Calculations on tetragonal AgGaS2 with r2SCAN+rVV10 yield a formation energy of -0.62 eV/atom. As measured, it has a formation enthalpy of -302.8 kJ/mol (298 K, EMF). With r2SCAN+U, we obtain for Na4Ni5O10 [P-1] a formation energy of -1.28 eV/atom. With DFT (r2SCAN), we obtain for Cs2HfO3 [Cmcm] a formation energy of -2.70 eV/atom. Calculations on Co7Si [Fm-3m] with DFT (r2SCAN) yield a formation energy of -0.07 eV/atom. Calculations on Cu2ZnCl4 [I-42m] with DFT (r2SCAN) yield a formation energy of -0.91 eV/atom. With DFT (r2SCAN), we obtain for akimotoite (MgSiO3) [R-3] a formation energy of -2.96 eV/atom. In experiments on it, the formation enthalpy is -1490 kJ/mol (ilmenite, 298 K). Calculations on BiNb2O6 [C2/m] with DFT (r2SCAN) yield a formation energy of -2.41 eV/atom. With r2SCAN+rVV10, we obtain for BaPd2Sn [Pmmn] a formation energy of -0.75 eV/atom. With r2SCAN+rVV10, we obtain for L21 Ni2ZnGe a formation energy of -0.23 eV/atom. With DFT (r2SCAN), we obtain for CaFe2As2 [I4/mmm] a formation energy of -0.58 eV/atom. Calculations on Sc3AlO6 [Ia-3] with DFT (r2SCAN) yield a formation energy of -3.66 eV/atom. Calculations on V3Rh5 [Amm2] with OFR2 yield a formation energy of -0.39 eV/atom. With DFT (r2SCAN), we obtain for LiCaNi2As2 [P-3m1] a formation energy of -0.76 eV/atom. With optB86b-vdW, we obtain for HfSe2S [P21/m] a formation energy of -1.14 eV/atom. Calculations on Fe9Ti3O16 [P-1] with r2SCAN+U yield a formation energy of -2.10 eV/atom. With DFT (r2SCAN), we obtain for Nd3CoP2 [Pnma] a formation energy of -1.11 eV/atom.